Relaxed structures from a DFT study of La on Zn's site in Zn4SeS3 (P-43m)

They can include metastable forms and reference structures, such as a clean host or a free molecule. Learned potentials proposed many of the starting structures, and made any amorphous part.

A periodic cell (1 La, 36 S, 12 Se and 47 Zn atoms, charge +1), relaxed in r2SCAN:
96
Lattice="5.4591 10.9182 5.4591 5.4591 5.4591 -10.9182 -5.4591 10.9182 -5.4591" pbc="T T T"
S 2.717 21.809 -13.657
S 2.939 16.109 -13.429
Zn 4.061 12.289 -12.312
Zn 4.046 23.243 -12.327
Zn 1.375 14.856 -12.216
Zn 4.151 17.757 -12.223
S 2.713 19.104 -10.95
Se -0.006 10.939 -10.922
Se 5.469 10.899 -10.902
S 2.772 13.602 -10.871
Se 0.01 16.398 -10.938
Se 5.516 16.36 -10.857
Se 5.447 21.846 -10.928
Zn 3.92 9.63 -9.537
Zn 1.396 12.325 -9.523
Zn -1.4 14.991 -9.548
Zn 4.076 14.974 -9.489
Zn 1.404 17.781 -9.504
Zn 6.878 17.799 -9.496
Zn 4.048 20.447 -9.533
Zn 6.857 23.231 -9.518
S 2.711 5.472 -8.185
S -0.013 8.2 -8.186
S 5.476 13.65 -8.17
S 0.046 13.699 -8.245
S 2.749 16.397 -8.193
S 8.191 16.39 -8.183
S 5.447 19.124 -8.204
S 2.723 21.846 -8.201
S 8.181 21.839 -8.188
S 5.452 24.559 -8.184
S 2.668 10.98 -8.144
S 5.163 8.432 -7.952
Zn -1.303 12.307 -6.986
Zn 1.363 9.534 -6.855
Zn 1.419 15.002 -6.866
Zn 4.065 17.805 -6.857
Zn 9.484 17.81 -6.883
Zn 1.404 20.463 -6.857
Zn 6.826 20.452 -6.872
Zn 4.035 23.232 -6.864
Zn 3.927 6.845 -6.752
Zn 6.824 9.629 -6.75
Zn 4.047 12.361 -6.847
Zn 6.862 15.002 -6.846
S -2.497 13.899 -5.754
S 2.725 2.742 -5.464
Se -0.017 5.476 -5.46
S 8.174 13.646 -5.458
Se 10.854 16.321 -5.512
Se 5.454 16.396 -5.458
Se 0.062 16.459 -5.492
S 2.747 19.145 -5.468
S 8.165 19.13 -5.465
S 2.665 8.24 -5.409
Se -0.028 10.94 -5.445
Se 5.424 10.997 -5.393
S 2.717 13.677 -5.446
Zn 1.38 6.866 -4.065
Zn -1.31 9.401 -4.08
Zn 1.411 12.322 -4.055
Zn 4.059 15.004 -4.052
Zn -1.292 15.09 -4.091
Zn 1.438 17.822 -4.069
Zn 6.842 17.798 -4.057
Zn 4.069 20.456 -4.065
Zn 4.049 9.541 -4.037
Zn 6.847 12.362 -4.019
Zn 9.479 14.948 -4.032
La -3.883 12.531 -3.887
S 2.766 5.524 -2.791
S 0.039 8.147 -2.685
S 5.47 8.217 -2.74
S 2.722 10.939 -2.71
S -0.036 13.644 -2.744
S 5.448 13.685 -2.709
S 2.712 16.386 -2.734
S -0.004 19.105 -2.741
S 2.725 21.85 -2.742
Zn 1.375 4.176 -1.537
Zn 4.066 6.902 -1.411
Zn 1.423 9.52 -1.385
Zn 4.058 12.346 -1.392
Zn 1.382 14.985 -1.409
Zn 6.847 14.997 -1.384
Zn 4.043 17.773 -1.419
Zn 1.411 20.414 -1.434
S 2.742 8.193 0.016
Se 5.456 10.937 -0.003
S 2.711 13.664 -0.008
S 2.724 19.104 -0.005
Zn 1.404 6.87 1.405
Zn 4.068 9.541 1.403
Zn 6.854 12.339 1.389
Zn 4.038 14.987 1.38
S 5.447 13.668 2.716

A periodic cell (1 La, 18 S, 6 Se and 23 Zn atoms, charge -1), relaxed in r2SCAN:
48
Lattice="-5.4591 -5.4591 5.4591 -5.4591 5.4591 5.4591 -5.4591 0 -10.9182" pbc="T T T"
Zn -6.887 1.39 -6.916
S -7.875 -2.406 -5.792
Se -5.384 0.071 -5.521
S -8.212 2.697 -5.514
La -9.038 -4.221 -4.153
Zn -9.488 1.381 -4.089
Zn -6.749 -1.301 -4.012
S -11.105 -2.713 -2.818
S -10.893 2.71 -2.802
S -2.753 -0.06 -2.717
S -8.175 0.045 -2.749
S -5.414 2.624 -2.679
Zn -8.924 -2.103 -1.992
Zn -7.165 -3.806 -1.549
Zn -12.206 1.337 -1.48
Zn -4.057 -1.432 -1.365
Zn -6.9 1.392 -1.369
Zn -9.558 3.897 -1.299
Se -10.925 -0.085 -0.056
Se -5.497 -0.046 0.014
S -8.221 2.617 0.097
S -8.198 -2.629 0.271
Zn -12.172 -1.585 1.326
Zn -4.109 1.41 1.328
Zn -9.47 -4.083 1.445
Zn -1.499 -1.458 1.44
Zn -9.605 1.283 1.41
Zn -6.884 4.064 1.356
Zn -6.861 -1.344 1.556
S -2.786 0.044 2.66
S -10.85 2.743 2.717
S -5.504 2.696 2.687
S -5.468 -2.737 2.81
S -8.235 0.024 2.823
S -13.351 -0.494 2.998
Zn -6.972 -4.039 4.034
Zn -4.107 -1.304 4.008
Zn -4.118 3.999 4.014
Zn -9.641 -1.343 4.091
Zn -6.904 1.435 4.088
Se -5.676 5.316 5.341
S -8.273 -2.693 5.422
Se -11.058 0.09 5.419
Se -5.502 0.012 5.467
S -8.261 2.674 5.521
Zn -6.972 -1.368 6.836
Zn -9.64 1.346 6.869
S -8.267 0.018 8.206

A periodic cell (1 La, 18 S, 6 Se and 23 Zn atoms, charge -1), relaxed in r2SCAN with forces of up to 0.13 eV/Å left:
48
Lattice="-5.4591 -5.4591 5.4591 -5.4591 5.4591 5.4591 -5.4591 0 -10.9182" pbc="T T T"
Zn -6.956 1.384 -6.747
S -8.037 -2.572 -5.77
Se -10.908 0.057 -5.457
S -8.248 2.846 -5.473
Se -5.584 -0.037 -5.403
Zn -4.143 1.377 -4.132
Zn -9.527 1.536 -4.07
La -9.495 -4.06 -3.953
Zn -7.349 -1.812 -3.575
S -2.776 0.048 -2.795
S -10.924 2.84 -2.777
S -8.153 0.313 -2.74
S -11.272 -2.507 -2.559
Zn -9.127 -1.674 -1.804
Zn -6.974 -3.817 -1.513
Zn -12.194 1.375 -1.477
Zn -4.032 -1.337 -1.416
Zn -6.839 1.584 -1.394
Zn -9.587 4.045 -1.249
Se -10.821 -0.036 -0.105
Se -5.487 0.042 -0.053
S -8.2 -2.684 0.131
S -8.179 2.76 0.086
Zn -12.176 -1.41 1.319
Zn -4.087 1.446 1.306
Zn -1.488 -1.391 1.392
Zn -6.876 -1.308 1.411
Zn -9.534 1.364 1.358
Zn -6.844 4.146 1.382
S -10.832 -2.686 2.721
S -5.482 -2.644 2.712
S -8.171 0.065 2.75
S -2.759 0.099 2.656
S -5.468 2.736 2.661
S -10.776 2.757 2.721
S -13.412 -0.291 2.964
Zn -6.971 -3.949 3.928
Zn -9.553 -1.28 4.046
Zn -4.076 -1.285 3.969
Zn -6.859 1.466 4.057
Se -5.714 5.33 5.184
S -8.224 -2.653 5.401
Se -10.971 0.103 5.421
S -8.232 2.744 5.453
Zn -6.982 -1.272 6.8
Zn -9.602 1.455 6.827
S -8.25 0.11 8.15
Zn -9.517 -1.389 9.399

A periodic cell (1 La, 18 S, 6 Se and 23 Zn atoms, charge +1), relaxed in HSE06 with forces of up to 0.13 eV/Å left:
48
Lattice="-5.4591 -5.4591 5.4591 -5.4591 5.4591 5.4591 -5.4591 0 -10.9182" pbc="T T T"
Zn -6.97 1.379 -6.809
S -7.976 -2.461 -5.74
Se -5.384 0.061 -5.525
S -8.23 2.726 -5.422
Zn -6.748 -1.274 -4.09
Zn -9.531 1.366 -4.068
La -9.266 -3.838 -3.824
S -10.88 2.737 -2.777
S -5.5 -2.712 -2.72
S -8.205 -0.03 -2.736
S -2.708 -0.027 -2.733
S -5.403 2.643 -2.72
S -11.188 -2.48 -2.52
Zn -12.251 1.393 -1.498
Zn -4.057 -1.388 -1.393
Zn -6.856 1.367 -1.392
Zn -9.559 -1.284 -1.286
Zn -9.522 3.916 -1.306
S -8.193 -2.723 -0.038
Se -5.456 -0.01 0.002
Se -10.976 0.067 0.08
S -8.168 2.648 0.068
Zn -9.447 -4.077 1.4
Zn -12.227 -1.541 1.389
Zn -6.883 -1.377 1.382
Zn -4.079 1.435 1.361
Zn -6.843 4.029 1.419
Zn -9.522 1.399 1.479
S -5.498 -2.711 2.706
S -8.196 -0.015 2.747
S -2.728 0.05 2.656
S -5.45 2.712 2.748
S -13.399 -0.29 2.98
Zn -4.119 -1.298 3.922
Zn -6.873 -4.049 4.036
Zn -9.528 -1.415 4.046
Zn -4.056 4.046 4.046
Zn -6.865 1.395 4.061
Zn -12.202 1.376 4.18
S -8.194 -2.727 5.435
S -8.19 2.732 5.45
Se -5.473 5.452 5.433
Se -10.857 -0.04 5.527
Se -5.474 -0.015 5.452
Zn -6.991 -1.304 6.814
Zn -6.87 4.052 6.847
Zn -9.526 1.454 6.869
S -8.239 0.06 8.208

A periodic cell (1 La, 18 S, 6 Se and 23 Zn atoms, net moment 1 μB), relaxed in HSE06 with forces of up to 0.17 eV/Å left:
48
Lattice="-5.4591 -5.4591 5.4591 -5.4591 5.4591 5.4591 -5.4591 0 -10.9182" pbc="T T T"
Zn -6.936 1.381 -6.837
S -7.876 -2.428 -5.774
Se -5.354 0.086 -5.523
S -8.22 2.721 -5.46
Se -10.925 0.003 -5.448
Zn -6.723 -1.261 -4.058
Zn -9.499 1.39 -4.062
La -9.192 -3.871 -3.906
S -10.88 2.725 -2.776
S -5.461 -2.714 -2.736
S -8.165 0.016 -2.741
S -2.72 -0.045 -2.704
S -5.401 2.656 -2.696
S -11.199 -2.53 -2.608
Zn -12.212 1.343 -1.487
Zn -6.972 -3.939 -1.387
Zn -9.403 -1.514 -1.429
Zn -4.066 -1.414 -1.376
Zn -6.862 1.401 -1.377
Zn -9.515 3.925 -1.321
Se -10.875 -0.036 -0.018
Se -5.469 -0.013 0.015
S -8.181 2.658 0.082
S -8.154 -2.67 0.174
Zn -12.191 -1.549 1.342
Zn -9.543 1.362 1.444
Zn -4.085 1.436 1.354
Zn -6.847 4.063 1.394
Zn -9.447 -4.076 1.455
Zn -6.845 -1.33 1.511
S -2.741 0.056 2.658
S -5.464 2.724 2.726
S -5.468 -2.711 2.784
S -8.206 0.033 2.802
S -13.386 -0.361 2.932
Zn -4.078 -1.293 3.974
Zn -6.909 -4.047 4.057
Zn -9.581 -1.358 4.074
Zn -6.861 1.433 4.089
Zn -4.084 4.048 4.053
S -8.233 -2.696 5.429
Se -5.567 5.39 5.423
Se -10.972 0.053 5.458
S -8.225 2.709 5.488
Zn -7.003 -1.303 6.818
Zn -9.593 1.42 6.869
Zn -6.906 4.02 6.876
S -8.264 0.059 8.21

A periodic cell (1 La, 18 S, 6 Se and 23 Zn atoms, charge -1), relaxed in HSE06 with forces of up to 0.13 eV/Å left:
48
Lattice="-5.4591 -5.4591 5.4591 -5.4591 5.4591 5.4591 -5.4591 0 -10.9182" pbc="T T T"
Zn -9.492 -1.299 -6.877
Zn -6.91 1.394 -6.841
S -7.835 -2.448 -5.726
Se -5.333 0.104 -5.525
S -8.208 2.73 -5.474
Se -10.915 0.024 -5.427
La -9.317 -3.968 -4.015
Zn -6.688 -1.259 -4.019
Zn -9.477 1.422 -4.045
S -11.228 -2.539 -2.662
S -2.738 -0.059 -2.681
S -8.118 0.081 -2.748
S -10.881 2.72 -2.745
S -5.409 2.68 -2.663
Zn -7.31 -3.622 -1.663
Zn -9.075 -1.864 -1.704
Zn -12.161 1.297 -1.428
Zn -4.051 -1.433 -1.336
Zn -6.857 1.428 -1.345
Zn -9.481 3.95 -1.329
Se -10.766 -0.132 -0.102
Se -5.472 -0.026 0.042
S -8.182 2.672 0.098
S -8.109 -2.635 0.387
Zn -12.139 -1.518 1.308
Zn -9.562 1.315 1.406
Zn -4.083 1.428 1.354
Zn -6.835 4.107 1.372
Zn -9.455 -4.061 1.5
Zn -6.806 -1.298 1.637
S -2.743 0.052 2.681
S -5.473 2.72 2.708
S -10.838 2.758 2.716
S -5.425 -2.719 2.866
S -13.401 -0.364 2.86
S -8.212 0.07 2.857
Zn -4.073 4.023 4.025
Zn -6.948 -4.037 4.055
Zn -9.64 -1.295 4.122
Zn -6.861 1.46 4.114
S -8.26 -2.675 5.43
Se -11.09 0.137 5.391
Se -5.665 5.282 5.358
S -8.247 2.677 5.542
Zn -7.025 -1.284 6.82
Zn -9.672 1.364 6.86
Zn -6.936 3.977 6.928
S -8.275 0.076 8.226

A periodic cell (1 La, 18 S, 6 Se and 23 Zn atoms, charge -3), relaxed in HSE06 with forces of up to 0.14 eV/Å left:
48
Lattice="-5.4591 -5.4591 5.4591 -5.4591 5.4591 5.4591 -5.4591 0 -10.9182" pbc="T T T"
Zn -6.543 -1.112 -9.244
Zn -6.154 0.692 -7.411
S -8.187 -2.572 -5.822
S -8.161 2.753 -5.459
Se -5.743 -0.168 -5.128
Zn -4.175 1.298 -4.098
Zn -9.436 1.424 -4.111
La -9.312 -4.326 -3.925
Zn -7.252 -1.85 -3.664
S -2.727 0.048 -2.783
S -10.898 2.567 -2.718
S -5.383 2.692 -2.663
S -11.026 -2.515 -2.589
S -8.234 0.099 -2.637
Zn -7.205 -3.523 -1.848
Zn -12.34 1.341 -1.449
Zn -6.907 1.497 -1.354
Zn -9.856 4.22 -1.411
Zn -3.809 -1.346 -1.251
Zn -9.595 -1.241 -1.294
Se -5.477 0.002 -0.055
S -8.331 -2.676 0.09
S -8.229 2.75 0.057
Se -11.03 0.095 0.187
Zn -4.129 1.449 1.315
Zn -6.839 4.121 1.328
Zn -6.9 -1.368 1.357
Zn -12.306 -1.548 1.473
Zn -9.441 1.442 1.494
S -5.495 -2.7 2.623
S -2.868 0.111 2.661
S -5.506 2.719 2.68
S -8.142 -0.013 2.789
S -10.553 2.777 2.935
S -13.313 -0.388 3.218
Zn -6.951 -3.929 3.924
Zn -4.169 -1.295 3.889
Zn -4.02 3.936 4.008
Zn -9.594 -1.287 4.119
Zn -6.89 1.473 4.12
Se -5.66 5.342 5.091
S -8.206 -2.672 5.435
Se -5.46 0.023 5.449
Se -10.984 0.146 5.424
S -8.018 2.807 5.651
Zn -9.497 1.412 6.786
Zn -6.88 -1.351 6.854
S -8.249 -0.018 8.169

A periodic cell (1 La, 18 S, 6 Se and 23 Zn atoms, charge -2, net moment 1 μB), relaxed in HSE06:
48
Lattice="-5.4591 -5.4591 5.4591 -5.4591 5.4591 5.4591 -5.4591 0 -10.9182" pbc="T T T"
Zn -6.781 -1.328 -9.44
Zn -6.575 1.113 -7.023
Zn -9.422 3.954 -6.925
S -8.231 -2.629 -5.729
S -8.117 2.63 -5.542
Se -5.625 -0.199 -5.216
Zn -4.12 1.3 -4.111
Zn -9.466 1.454 -4.076
La -9.562 -4.112 -3.698
Zn -7.283 -1.935 -3.588
S -2.67 0.052 -2.779
S -8.195 0.113 -2.678
S -10.904 2.701 -2.72
S -11.176 -2.287 -2.463
Zn -7.127 -3.67 -1.804
Zn -12.344 1.398 -1.451
Zn -6.826 1.469 -1.411
Zn -3.843 -1.321 -1.324
Zn -9.514 -1.182 -1.273
Zn -9.647 3.964 -1.18
Se -5.449 -0.008 -0.047
S -8.296 -2.683 0.067
S -8.133 2.669 0.089
Se -11.006 0.13 0.157
Zn -4.083 1.426 1.315
Zn -6.794 4.133 1.329
Zn -12.292 -1.552 1.372
Zn -6.886 -1.388 1.355
Zn -9.44 1.403 1.51
S -5.489 -2.701 2.646
S -2.799 0.04 2.638
S -10.825 -2.758 2.735
S -5.446 2.732 2.657
S -8.122 -0.023 2.778
S -10.574 2.81 2.849
S -13.457 -0.442 3.038
Zn -4.132 -1.324 3.923
Zn -6.869 -3.988 3.981
Zn -9.564 -1.324 4.085
Zn -6.839 1.462 4.051
Se -5.551 5.314 5.211
Se -11.013 0.136 5.333
S -8.173 -2.686 5.432
Se -5.437 0.052 5.432
S -8.098 2.741 5.541
Zn -6.933 -1.248 6.804
Zn -9.587 1.409 6.761
S -8.281 0.063 8.144

A periodic cell (1 La, 18 S, 6 Se and 23 Zn atoms, charge +1), relaxed in DD-RSH-CAM:
48
Lattice="-5.4591 -5.4591 5.4591 -5.4591 5.4591 5.4591 -5.4591 0 -10.9182" pbc="T T T"
Zn -6.973 1.378 -6.809
S -7.976 -2.457 -5.741
Se -5.375 0.072 -5.532
S -8.233 2.726 -5.421
Zn -6.741 -1.265 -4.097
Zn -9.529 1.361 -4.068
La -9.272 -3.843 -3.83
S -10.876 2.739 -2.781
S -5.509 -2.711 -2.721
S -8.206 -0.038 -2.738
S -2.707 -0.032 -2.73
S -5.401 2.636 -2.72
S -11.19 -2.477 -2.518
Zn -12.25 1.395 -1.501
Zn -4.063 -1.391 -1.395
Zn -6.861 1.364 -1.396
Zn -9.567 -1.273 -1.28
Zn -9.522 3.915 -1.305
S -8.197 -2.721 -0.047
Se -5.461 -0.011 0
Se -10.986 0.077 0.089
S -8.168 2.645 0.069
Zn -9.439 -4.077 1.399
Zn -12.226 -1.546 1.389
Zn -6.888 -1.378 1.378
Zn -4.083 1.434 1.357
Zn -6.843 4.026 1.417
Zn -9.523 1.402 1.485
S -2.725 0.051 2.649
S -5.503 -2.712 2.705
S -8.197 -0.016 2.75
S -5.449 2.711 2.749
S -13.395 -0.291 2.98
Zn -4.12 -1.297 3.916
Zn -6.872 -4.053 4.039
Zn -9.527 -1.421 4.046
Zn -6.862 1.392 4.063
Zn -4.061 4.048 4.053
Zn -12.197 1.372 4.186
Se -5.463 -5.45 5.446
S -8.191 -2.731 5.436
S -8.188 2.735 5.446
Se -10.847 -0.044 5.532
Se -5.47 -0.02 5.454
Zn -6.995 -1.302 6.814
Zn -6.865 4.054 6.844
Zn -9.522 1.458 6.87
S -8.244 0.059 8.214

A periodic cell (1 La, 18 S, 6 Se and 23 Zn atoms, net moment 1 μB), relaxed in DD-RSH-CAM with forces of up to 0.16 eV/Å left:
48
Lattice="-5.4591 -5.4591 5.4591 -5.4591 5.4591 5.4591 -5.4591 0 -10.9182" pbc="T T T"
Zn -6.926 1.383 -6.857
S -7.853 -2.415 -5.781
Se -5.34 0.104 -5.534
S -8.213 2.72 -5.474
Se -10.926 0.002 -5.443
Zn -6.705 -1.239 -4.063
Zn -9.488 1.389 -4.069
La -9.147 -3.87 -3.955
S -10.873 2.724 -2.786
S -5.478 -2.72 -2.739
S -11.17 -2.554 -2.651
S -2.721 -0.054 -2.69
S -8.167 0.008 -2.741
S -5.408 2.647 -2.69
Zn -12.199 1.338 -1.495
Zn -6.99 -3.935 -1.378
Zn -9.406 -1.535 -1.439
Zn -4.075 -1.427 -1.372
Zn -6.876 1.396 -1.368
Zn -9.516 3.934 -1.332
Se -10.871 -0.047 -0.027
Se -5.471 -0.016 0.019
Se -0.096 -0.049 0.008
S -8.192 2.661 0.082
S -8.156 -2.662 0.187
Zn -12.185 -1.56 1.335
Zn -1.457 -1.441 1.426
Zn -9.552 1.356 1.443
Zn -4.09 1.445 1.352
Zn -6.854 4.062 1.396
Zn -9.442 -4.079 1.466
Zn -6.838 -1.326 1.526
S -2.752 0.059 2.655
S -5.466 2.731 2.732
S -5.471 -2.719 2.799
S -8.21 0.037 2.808
S -13.387 -0.35 2.913
Zn -4.081 -1.293 3.981
Zn -6.908 -4.056 4.076
Zn -9.593 -1.352 4.072
Zn -6.859 1.435 4.094
Zn -4.097 4.06 4.069
S -8.239 -2.689 5.427
Se -10.984 0.058 5.459
S -8.231 2.703 5.495
Zn -7.009 -1.303 6.822
Zn -9.6 1.414 6.875
S -8.269 0.058 8.221

A periodic cell (1 La, 18 S, 6 Se and 23 Zn atoms, charge -1), relaxed in DD-RSH-CAM with forces of up to 0.24 eV/Å left:
48
Lattice="-5.4591 -5.4591 5.4591 -5.4591 5.4591 5.4591 -5.4591 0 -10.9182" pbc="T T T"
Zn -9.488 -1.294 -6.862
Zn -6.899 1.394 -6.856
S -7.824 -2.463 -5.725
Se -5.334 0.099 -5.527
S -8.21 2.729 -5.494
Se -10.917 0.031 -5.423
La -9.275 -3.958 -4.003
Zn -6.692 -1.273 -4.001
Zn -9.468 1.425 -4.048
S -10.881 2.72 -2.75
S -11.215 -2.558 -2.705
S -2.736 -0.062 -2.673
S -8.123 0.075 -2.746
S -5.408 2.673 -2.667
Zn -9.094 -1.86 -1.674
Zn -7.276 -3.672 -1.606
Zn -12.152 1.28 -1.442
Zn -4.052 -1.446 -1.339
Zn -6.863 1.427 -1.347
Zn -9.479 3.952 -1.34
Se -10.747 -0.159 -0.128
Se -5.473 -0.029 0.039
S -8.184 2.675 0.096
S -8.105 -2.624 0.401
Zn -12.131 -1.543 1.285
Zn -4.087 1.436 1.35
Zn -9.56 1.3 1.394
Zn -6.845 4.117 1.365
Zn -9.453 -4.072 1.494
Zn -1.482 -1.476 1.481
Zn -6.791 -1.289 1.654
S -2.754 0.058 2.682
S -10.835 2.738 2.714
S -5.477 2.736 2.701
S -13.403 -0.37 2.825
S -5.424 -2.72 2.888
S -8.209 0.08 2.862
Zn -4.091 4.04 4.037
Zn -6.955 -4.034 4.072
Zn -9.656 -1.281 4.105
Zn -6.856 1.48 4.116
S -8.279 -2.659 5.422
Se -11.114 0.162 5.373
Se -5.655 5.315 5.4
S -8.25 2.676 5.553
Zn -7.036 -1.279 6.813
Zn -9.689 1.375 6.862
S -8.289 0.082 8.225

A periodic cell (1 La, 18 S, 6 Se and 23 Zn atoms, charge -3), relaxed in DD-RSH-CAM with forces of up to 0.12 eV/Å left:
48
Lattice="-5.4591 -5.4591 5.4591 -5.4591 5.4591 5.4591 -5.4591 0 -10.9182" pbc="T T T"
Zn -6.476 -1.056 -9.197
Zn -6.225 0.734 -7.336
S -8.192 -2.59 -5.8
S -8.13 2.663 -5.534
Se -5.738 -0.198 -5.104
Zn -4.175 1.284 -4.086
Zn -9.424 1.393 -4.127
La -9.35 -4.263 -3.862
Zn -7.202 -1.905 -3.611
S -2.706 0.069 -2.766
S -10.893 2.537 -2.733
S -5.387 2.694 -2.682
S -11.064 -2.488 -2.554
S -8.216 0.077 -2.646
Zn -7.083 -3.639 -1.767
Zn -12.364 1.332 -1.462
Zn -6.916 1.508 -1.373
Zn -9.866 4.155 -1.378
Zn -9.581 -1.233 -1.286
Zn -3.774 -1.314 -1.217
Se -5.492 0.008 -0.065
S -8.242 2.753 0.049
S -8.336 -2.696 0.087
Se -11.043 0.097 0.19
Zn -6.916 -1.366 1.348
Zn -4.157 1.466 1.307
Zn -6.865 4.146 1.311
Zn -12.323 -1.592 1.406
Zn -9.454 1.443 1.495
S -5.494 -2.688 2.611
S -2.891 0.124 2.645
S -5.529 2.749 2.665
S -8.148 -0.004 2.787
S -10.512 2.812 2.948
S -13.355 -0.455 3.153
Zn -6.919 -3.92 3.944
Zn -4.15 -1.301 3.893
Zn -4.007 3.925 4.001
Zn -9.608 -1.276 4.096
Zn -6.899 1.501 4.116
Se -5.596 5.369 5.105
S -8.219 -2.662 5.425
Se -5.471 0.021 5.428
Se -11.024 0.182 5.38
S -7.986 2.839 5.678
Zn -6.89 -1.334 6.84
Zn -9.509 1.443 6.756
S -8.279 -0.006 8.137

A periodic cell (1 La, 18 S, 6 Se and 23 Zn atoms, charge -2, net moment 1 μB), relaxed in DD-RSH-CAM with forces of up to 0.12 eV/Å left:
48
Lattice="-5.4591 -5.4591 5.4591 -5.4591 5.4591 5.4591 -5.4591 0 -10.9182" pbc="T T T"
Zn -6.758 -1.299 -9.424
Zn -6.604 1.124 -6.995
Zn -9.421 3.951 -6.934
S -8.243 -2.64 -5.734
S -8.119 2.624 -5.546
Se -5.643 -0.213 -5.205
Zn -4.128 1.289 -4.107
Zn -9.468 1.448 -4.074
La -9.542 -4.12 -3.685
Zn -7.249 -1.925 -3.609
S -2.667 0.058 -2.777
S -8.194 0.109 -2.679
S -10.908 2.691 -2.721
S -11.181 -2.303 -2.464
Zn -7.094 -3.694 -1.785
Zn -12.351 1.387 -1.456
Zn -6.835 1.479 -1.413
Zn -3.83 -1.314 -1.31
Zn -9.508 -1.196 -1.28
Zn -9.665 3.955 -1.181
Se -5.46 -0.009 -0.053
S -8.303 -2.699 0.067
S -8.141 2.669 0.094
Se -11.008 0.126 0.153
Zn -6.896 -1.39 1.348
Zn -4.094 1.43 1.306
Zn -6.803 4.14 1.325
Zn -12.288 -1.558 1.368
Zn -9.445 1.397 1.514
S -5.489 -2.693 2.639
S -2.805 0.056 2.636
S -5.453 2.739 2.65
S -10.822 -2.757 2.737
S -8.117 -0.021 2.782
S -10.564 2.816 2.858
S -13.458 -0.461 3.042
Zn -4.131 -1.321 3.917
Zn -6.863 -3.98 3.98
Zn -9.564 -1.317 4.082
Zn -6.841 1.473 4.053
Se -5.536 5.326 5.207
Se -11.016 0.148 5.328
S -8.177 -2.683 5.429
Se -5.436 0.052 5.429
S -8.082 2.756 5.556
Zn -6.929 -1.251 6.8
Zn -9.583 1.422 6.755
S -8.286 0.058 8.133

A periodic cell (18 S, 6 Se and 24 Zn atoms), relaxed in DD-RSH-CAM with forces of up to 0.21 eV/Å left:
48
Lattice="-5.4591 -5.4591 5.4591 -5.4591 5.4591 5.4591 -5.4591 0 -10.9182" pbc="T T T"
S -8.177 -0.011 -8.162
Zn -9.501 -1.408 -6.82
Zn -6.849 1.395 -6.831
Zn -9.504 4.057 -6.824
S -8.161 -2.731 -5.419
Se -10.904 -0.005 -5.426
Se -5.447 -0.012 -5.422
S -8.17 2.726 -5.429
Se -10.902 5.453 -5.433
Zn -9.502 -4.062 -4.032
Zn -12.301 -1.402 -4.025
Zn -6.826 -1.387 -4.025
Zn -9.504 1.398 -4.03
Zn -12.295 4.057 -4.031
S -10.899 -2.734 -2.694
S -13.635 -0.005 -2.699
S -8.171 0 -2.697
S -2.713 -0.007 -2.694
S -10.904 2.722 -2.695
S -5.445 2.721 -2.698
Zn -6.84 -4.062 -1.371
Zn -9.502 -1.399 -1.366
Zn -4.04 -1.409 -1.362
Zn -12.304 1.394 -1.363
Zn -6.845 1.398 -1.36
Zn -9.503 4.057 -1.37
S -8.172 -2.736 0.029
Se -10.906 -0.002 0.035
Se -5.44 -0.004 0.035
S -8.176 2.728 0.037
Zn -9.504 -4.065 1.43
Zn -12.302 -1.403 1.432
Zn -6.839 -1.406 1.432
Zn -9.502 1.392 1.435
Zn -4.045 1.398 1.431
Zn -6.842 4.059 1.43
S -5.44 -2.736 2.761
S -13.63 -0.001 2.76
S -8.171 -0.009 2.764
S -10.9 2.724 2.766
S -5.447 2.725 2.764
Zn -6.842 -4.064 4.091
Zn -9.507 -1.406 4.093
Zn -6.844 1.395 4.095
S -8.17 -2.732 5.491
Se -10.902 0 5.486
S -8.163 2.729 5.5
Zn -9.501 1.396 6.885
